Calculated properties

* ReSTe (R3m): PBE+D3(BJ) lowest q = 0 optical phonon frequency ν_opt (minus sign if imaginary) 104.6 cm⁻¹
* ordered InP₀.₅Sb₀.₅ (R3m): LDA lowest q = 0 optical phonon frequency ν_opt (minus sign if imaginary) 40.17 cm⁻¹
* GaAlSb2 (P3m1), +2% biaxial strain in the (11-20) plane, other dimensions held: PBEsol lowest q = 0 optical phonon frequency ν_opt (minus sign if imaginary) 44.73 cm⁻¹
* Ag2PdSn (Pm): SevenNet-0 (machine-learned potential) lowest q = 0 optical phonon frequency ν_opt (minus sign if imaginary) 31.78 cm⁻¹
* intermetallic Fe₃Co₂Pt (Cmmm): PET-OMat-S (machine-learned potential) lowest q = 0 optical phonon frequency ν_opt (minus sign if imaginary) 98.24 cm⁻¹
* intermetallic BaAl₄ (I4/mmm): PET-OMat-S (machine-learned potential) lowest q = 0 optical phonon frequency ν_opt (minus sign if imaginary) 78.84 cm⁻¹
* GeSi₁₁ (Cm): PET-MAD-S 1.6 (machine-learned potential) lowest q = 0 optical phonon frequency ν_opt (minus sign if imaginary) 100.6 cm⁻¹
* SrHfSb2Se2 (P4mm), on the lattice of SrHfSb2Te2: PBE lowest q = 0 optical phonon frequency ν_opt (minus sign if imaginary) -67.97 cm⁻¹
* ordered Mg₀.₅Zn₀.₅O (Pmc2₁), [100] axis strained by +3%, remaining dimensions unchanged: PET-MAD-S 1.6 (machine-learned potential) lowest q = 0 optical phonon frequency ν_opt (minus sign if imaginary) 104.5 cm⁻¹
* TiNiGeSi (Pm): MACE-MPA-0 (machine-learned potential) lowest q = 0 optical phonon frequency ν_opt (minus sign if imaginary) 71.67 cm⁻¹
* Y2ScInN4 (Cm), +2% biaxial strain in the (001) plane, other dimensions held: r2SCAN lowest q = 0 optical phonon frequency ν_opt (minus sign if imaginary) 89.81 cm⁻¹, average ε∞ 8.389, polarization-averaged long-wavelength refractive index 2.896
* molybdenum manganese silicide MoMn₂Si (Fm-3m): PBEsol lowest q = 0 optical phonon frequency ν_opt (minus sign if imaginary) 205.8 cm⁻¹
* intermetallic LiCd₂ (P6/mmm): PBE+D3(BJ) lowest q = 0 optical phonon frequency ν_opt (minus sign if imaginary) -32.72 cm⁻¹
* CaC2-type LuC2 (I4/mmm): PET-OMAD-S (machine-learned potential) lowest q = 0 optical phonon frequency ν_opt (minus sign if imaginary) 297.6 cm⁻¹
* Ti3MoSi3Ge (Pm): PET-OMat-S (machine-learned potential) lowest q = 0 optical phonon frequency ν_opt (minus sign if imaginary) 126.1 cm⁻¹
* ordered In₀.₅Ga₀.₅As (P3m1): r2SCAN lowest q = 0 optical phonon frequency ν_opt (minus sign if imaginary) 50.37 cm⁻¹